Calculated properties

Within B2GP-PLYP-D3(BJ)//ωB97X-D3(BJ), dissociative electron capture by Sb(OH)$_{3}$ in the gas phase giving Sb(OH)$_{2}$ + OH⁻ (remark: not checked against measurements) is found to have a thermochemical threshold energy at 0 K of 2.08 eV.